First-principles data

| formula | space group | system | functional | remark | result |
|---|---|---|---|---|---|
| Nb2Mo2CN3 | P3m1 | at 3 GPa | revTPSS | - | DOS near EF (about ±0.2 eV) 0.371 states/eV per atom |
| Hf2Ni2Au | P4/mbm, tetragonal | under biaxial strain of -2% in the (100) plane | SG4 | - | DOS near EF (about ±0.2 eV) 0.500 states/eV per atom; strain energy 11.90 meV atom⁻¹; mean biaxial stress (tension positive) -6.291 GPa |
| Nb4TaC5 | I4/m, tetragonal | - | AM05 | - | DOS near EF (about ±0.2 eV) 0.365 states/eV per atom |
| Pd | Im-3m | - | r2SCAN | - | DOS near EF (about ±0.2 eV) 1.224 states/eV per atom; average Fermi velocity 4.927 10⁵ m/s |
| TiTaGaC | P-3m1 | on the lattice of HfTaGaC | WC | - | DOS near EF (about ±0.2 eV) 0.340 states/eV per atom |
| SbS | P6_3mc, hexagonal | - | OFR2 | doubtful | DOS near EF (about ±0.2 eV) 0.805 states/eV per atom; average Fermi velocity 4.498 10⁵ m/s |
| Pd3Ni2AgIn2 | R3m, rhombohedral | - | r²SCAN+rVV10 | - | DOS near EF (about ±0.2 eV) 0.556 states/eV per atom |
| MgCuZn2Se4 | I-42m, tetragonal | [100] axis strained uniaxially by -1% | AM05 | doubtful: the average over energy may be far from the value at the Fermi level itself, and can even change the other way | DOS near EF (about ±0.2 eV) 0.640 states/eV per atom |